DFT results

Q: What does HSE06-D3(BJ)//r2SCAN+rVV10 give for the reaction Si-H* + SiMe3(NMe2) → Si-SiMe3* + HNMe2 (SiMe3(NMe2) = (dimethylamino)trimethylsilane) on dimerized Si(100)-(2×1) slab bearing one OH per dimer along one side of the row and one H per dimer along the other (simulation cell cross-section 1.18 nm²) (remark: r2SCAN+rVV10 missed its lab check on barriers)?
A: The E$_a$ from the adsorbed state is 1.39 eV and the E$_{TS}$ relative to the separated reactants is 0.54 eV.

Q: What does r2SCAN+rVV10 give for the reaction O-Mo(NtBu)2(NMe2)* + NH3 → O-Mo(NtBu)2(NH2)* + HNMe2 (co-reactant's ligand exchange; following O-H* + Mo(NtBu)2(NMe2)2 → O-Mo(NtBu)2(NMe2)* + HNMe2; the grafted Mo is bonded to one O of the surface) on silanol-terminated SiO$_2$(101) in the α-cristobalite structure, α$_{OH}$ = 4.9 OH/nm² (single silanols only) (periodic surface cell, 1.63 nm²) (remark: this method missed its lab check on barriers; a higher saddle may lie on the way; a lower path may exist)?
A: The activation barrier from the adsorbed state is 1.09 eV, the E$_{TS}$ relative to separated reactants is 0.42 eV and the activation energy of the reverse reaction starting from the adsorbed products is 0.74 eV.

Q: What does RPBE//r2SCAN+rVV10 give for the etch step (*Ge)(*Si)SiCl2 + HCl(g) → (*Si)SiCl3 + *GeH (HCl breaking the Si-Ge back bond; once the site has reacted with 1 HCl) on Si$_{0.5}$Ge$_{0.5}$(100)-(2×1) slab with every dimer atom bonded to a single Cl (1.22 nm^2 surface supercell) (remark: r2SCAN+rVV10 missed its lab check on barriers; includes the strain of a crowded layer; one random arrangement of the alloy)?
A: The intrinsic activation energy (relative to the adsorbed reactant) is 2.03 eV, the transition state energy with respect to the separated reactants is 2.11 eV and the overall barrier height, max(E$_j$ − E$_i$) for state j after state i is 2.11 eV.

Task: estimate the rev-vdW-DF2//r2SCAN+rVV10 result for the reaction imidazole → C3H3N2* + H* (by C-H scission, on the surface's metal atoms) on bare TiN(100) slab (simulation cell cross-section 1.16 nm²) (remark: r2SCAN+rVV10 missed its lab check on barriers; its electronic state is in doubt).
Answer: E$_a$ from the adsorbed state 1.17 eV and E$_{TS}$ relative to the separated reactants 0.14 eV